DFT results

| Formula | System | Method | Remark | IR intensity per cell with the field normal to the surface [km/mol] |
|---|---|---|---|---|
| β-Si₃N₄(0001) with 6.0 NH₂/nm² and 6.0 NH/nm² | band of the rock of CH3 bonded to Si (mixed with the Si-N stretch of NH2 bonded to Si; the highest in wavenumber of 3 such; 3 modes per cell) at the reacting site after the step N-H* + SiMe3Cl → N-SiMe3* + HCl, 1.5 nm² cell | rev-vdW-DF2 | not checked against measurements; the product may have lower forms | 42 |
| bare Ru(0001) surface | band of the C-H stretch of CH3 bonded to Ru and Si (the 2nd highest in wavenumber of 3 such; one mode per cell) at the reacting site before the step Cl* + SiMe3* → SiMe3Cl (earlier: SiMe3Cl dissociates at its bond to Cl), 1.0 nm² cell | rev-vdW-DF2 | not checked against measurements | 0.2 |